First-principles data

crystal, space group, case, theory, remark, result
monoclinic HfO2, -, "vacancy–niobium defect pair (VO–NbHf), O site with 4 Hf ligands, mean bond length 2.20 Å, net spin moment 0 μB when the charge is +1 and 1 μB when it is 0", DFT-HSE06, the host also self-traps holes; such energies were too low in their lab check, "vertical luminescence energy for valence-band hole capture, initial defect charge 0 3.05 eV; vertical photoionisation energy for hole release from charge state +1 4.71 eV"
α-Ge, -, "substitutional yttrium (YGe), M_tot = 0 μ_B at q = +1, M_tot = 1 μ_B at q = 0", DD-r2SCAN, it has rearranged away from the named sites; one charge is never the lowest (negative U); such values missed their lab check, "vertical transition energy for radiative electron capture, initial charge state +1 0.65 eV"
indium gallium zinc oxide (InGaZnO4), P2/m, "hydrogen–fluorine defect pair (H_i–F_i), ordered cations, spin moment of 1 μB in the +1 charge state and 0 μB in the 0 charge state", DD-r2SCAN, the same atoms are lower as another defect; such values missed their lab check, "vertical transition energy for radiative electron capture, initial charge state +1 1.45 eV; vertical photoionisation energy for hole release from charge state +1 2.64 eV"
beta-Si3N4, -, "antimony at the nitrogen position (SbN), N site with 3 Si ligands, mean bond length 1.74 Å, net spin moment 1 μB when the charge is +1 and 0 μB when it is 0", DD-r2SCAN, it has rearranged away from the named sites; one charge is never the lowest (negative U); such values missed their lab check, "vertical transition energy for radiative electron capture, initial charge state +1 3.28 eV; vertical photoionisation energy for electron release from charge state 0 5.82 eV; vertical luminescence energy for valence-band hole capture, initial defect charge 0 1.13 eV; vertical photoionisation energy for hole release from charge state +1 3.67 eV"
diamond cubic Si, Fd-3m, "Sc on Si's site, net spin 0 μB at charge +1 and 1 μB at charge 0, in a metastable form at charge 0", DFT-r2SCAN, it has rearranged away from the named sites; such energies were too low in their lab check, "vertical transition energy for radiative electron capture, initial charge state +1 0.48 eV; vertical photoionisation energy for electron release from charge state 0 0.65 eV; vertical luminescence energy for valence-band hole capture, initial defect charge 0 0.12 eV; vertical photoionisation energy for hole release from charge state +1 0.29 eV"
α-Al2O3, R-3c, "carbon interstitial (C_i), spin-polarized, total moment 0 μB at charge state +4 and 1 μB at charge state +3, not the lowest-energy structure but a metastable one at charge state +4", HISS, the same atoms are lower as another defect; an unsure charge correction; such values missed their lab check, "vertical transition energy for radiative electron capture, initial charge state +4 4.52 eV; vertical photoionisation energy for electron release from charge state +3 9.24 eV; vertical luminescence energy for valence-band hole capture, initial defect charge +3 0.21 eV; vertical photoionisation energy for hole release from charge state +4 4.92 eV"
hafnium zirconium oxide (HfZrO4), Pc, "gallium at the hafnium position (GaHf), M_tot = 0 μ_B at q = -1, M_tot = 1 μ_B at q = -2", HISS, one charge is never the lowest (negative U); the host also self-traps holes; such values missed their lab check, "vertical luminescence energy for valence-band hole capture, initial defect charge -2 4.60 eV"
zinc blende SiGe, -, "boron interstitial (B_i), ordered compound, not a random alloy, M_tot(q = +1) = 0 μB, M_tot(q = 0) = 1 μB, q = +1 in a local, not global, energy minimum", DFT-HSE06, one charge is never the lowest (negative U); such energies were too low in their lab check, "vertical transition energy for radiative electron capture, initial charge state +1 0.39 eV; vertical photoionisation energy for electron release from charge state 0 0.73 eV; vertical luminescence energy for valence-band hole capture, initial defect charge 0 0.36 eV; vertical photoionisation energy for hole release from charge state +1 0.70 eV"
α-GaN, -, "hydrogen–vacancy defect pair (H_i–V_Ga), M_tot = 1 μ_B at q = +1, M_tot = 2 μ_B at q = 0", HISS, the spin is unsure; may be a broken-symmetry spin state; such values missed their lab check, "vertical transition energy for radiative electron capture, initial charge state +1 2.16 eV; vertical photoionisation energy for electron release from charge state 0 3.63 eV; vertical luminescence energy for valence-band hole capture, initial defect charge 0 0.42 eV; vertical photoionisation energy for hole release from charge state +1 1.90 eV"
α-quartz SiO2, P3_221, "scandium at the silicon position (ScSi), spin-polarized, total moment 2 μB at charge state +1 and 1 μB at charge state 0, not the lowest-energy structure but a metastable one at charge state +1", DFT-r2SCAN, the same atoms are lower as another defect; one charge would lose its carrier to a band; such energies were too low in their lab check, "vertical transition energy for radiative electron capture, initial charge state +1 6.32 eV; vertical photoionisation energy for hole release from charge state +1 0.29 eV"
monoclinic Ga2O3, -, "carbon interstitial (C_i), spin-polarized, total moment 1 μB at charge state +1 and 0 μB at charge state 0, not the lowest-energy structure but a metastable one at charge state +1", DD-r2SCAN, one charge is never the lowest (negative U); such values missed their lab check, "vertical transition energy for radiative electron capture, initial charge state +1 0.55 eV; vertical photoionisation energy for electron release from charge state 0 3.26 eV"
4H-SiC, P63mc, "Au on Si's site, on the hexagonal site of Si, net spin 2 μB at charge +1 and 3 μB at charge 0", DD-r2SCAN, such values missed their lab check, "vertical transition energy for radiative electron capture, initial charge state +1 2.68 eV; vertical photoionisation energy for electron release from charge state 0 3.14 eV; vertical luminescence energy for valence-band hole capture, initial defect charge 0 0.36 eV; vertical photoionisation energy for hole release from charge state +1 0.83 eV"